Q: What does r²SCAN give for Ag2BiPuSe4 in P2/m?
A: The Pu 5f orbital occupancy per atom is 5.4, the band center ε_5f − E_VBM of occupied Pu states is -0.85 eV, the Se 4p orbital occupancy per atom is 4.6 and the band center ε_4p − E_VBM of occupied Se states is -3.03 eV.

Task: estimate the r2SCAN+U+rVV10 result for Rb4MnBr7 in C2/m.
Answer: Rb 4p orbital occupancy per atom 6.0, band center ε_4p − E_VBM of occupied Rb states -9.24 eV, Mn 3d orbital occupancy per atom 5.2, band center ε_3d − E_VBM of occupied Mn states -3.74 eV, Br 4p orbital occupancy per atom 5.6 and band center ε_4p − E_VBM of occupied Br states -1.19 eV